With r2SCAN meta-GGA, we obtain for an O atom (bonded to 3 In and 1 Ga; 2.84 Å from the defect) at an O vacancy (charge +2; the missing O was bonded to 2 In, 1 Ga and 1 Zn; nearest metals In at 2.1 Å, Ga at 2.2 Å, In at 2.3 Å, Zn at 2.6 Å and In at 3.2 Å) in In-Ga-Zn oxide (amorphous, 2:3:1 metal atomic ratio) (remark: not checked against measurements; a learned potential made the glass; without the cell's charged background, about 0.2 eV higher per unit of positive charge; with the core hole its sign may differ) an initial-state O 1s binding-energy shift (relative to its element's mean in the defect-free film) of 1.24 eV and an initial-state O 1s binding-energy shift (relative to the same atom without the defect) of 0.25 eV.
Calculations on an O atom (bonded to 2 In, 1 Ga and 1 Zn; 3.20 Å from the defect) at an O vacancy (charge +2; the missing O was bonded to 1 In and 3 Zn; nearest metals Zn at 2.2 Å, In at 2.3 Å, Zn at 2.3 Å, Zn at 2.9 Å and Zn at 3.7 Å) in In-Ga-Zn oxide (amorphous, 5:1:6 metal atomic ratio) with r2SCAN meta-GGA (remark: not checked against measurements; a learned potential made the glass; includes a lasting rearrangement of the glass; without the cell's charged background, about 0.2 eV higher per unit of positive charge; with the core hole its sign may differ) yield an initial-state O 1s binding-energy shift (relative to its element's mean in the defect-free film) of 0.90 eV and an initial-state O 1s binding-energy shift (relative to the same atom without the defect) of 0.39 eV.